{"compound": "barium iridium bismuth nitride (Ba₂IrBiN)", "space_group": "P4/mmm, no. 123", "method": "r2SCAN+rVV10", "volume [Å³/atom]": 27.8}
{"compound": "scandium platinum carbide (Sc₃PtC₄)", "space_group": "Immm, no. 71", "method": "r2SCAN", "volume [Å³/atom]": 11.8}
{"compound": "Y₂RuRh intermetallic", "space_group": "Fm3̄m, no. 225", "method": "r2SCAN", "volume [Å³/atom]": 19.7}
{"compound": "Ti₈Sn intermetallic", "space_group": "I4/mmm, no. 139", "method": "r2SCAN", "volume [Å³/atom]": 17.7}
{"compound": "SbP₃Se₉", "space_group": "Cc, no. 9", "method": "r2SCAN+rVV10", "volume [Å³/atom]": 29.9}
{"compound": "NbV₂Ru intermetallic", "space_group": "P4/mmm, no. 123", "method": "r2SCAN", "volume [Å³/atom]": 14.3}
{"compound": "TmRu2", "space_group": "P63/mmc", "method": "r2SCAN", "volume [Å³/atom]": 17.1}
{"compound": "NaRuP₂O₇", "space_group": "C2, no. 5", "method": "r2SCAN", "volume [Å³/atom]": 11.2}
{"compound": "manganese protactinium plutonium oxide (MnPaPu₂O₈)", "space_group": "P1̄, no. 2", "method": "r2SCAN", "volume [Å³/atom]": 12.7}
{"compound": "BaLa3In2", "space_group": "Pm", "method": "r2SCAN", "volume [Å³/atom]": 35.0}
{"compound": "Ti₂Mn₃Al intermetallic", "space_group": "P4/mmm, no. 123", "method": "r2SCAN", "volume [Å³/atom]": 14.6}
{"compound": "PrRhIn₅ intermetallic", "space_group": "P4/mmm, no. 123", "method": "r2SCAN", "volume [Å³/atom]": 23.7}
{"compound": "europium(III) iodide (EuI₃)", "space_group": "Cmcm, no. 63", "method": "r2SCAN+rVV10", "volume [Å³/atom]": 37.8}
{"compound": "Mg6ZrS8", "space_group": "Fm-3m", "method": "r2SCAN", "volume [Å³/atom]": 19.0}
{"compound": "TaVMn2Ir2Al2", "space_group": "P-4m2", "method": "r2SCAN", "volume [Å³/atom]": 13.4}
{"compound": "Sc₂Au₃Al intermetallic", "space_group": "P3̄m1, no. 164", "method": "r2SCAN", "volume [Å³/atom]": 18.2}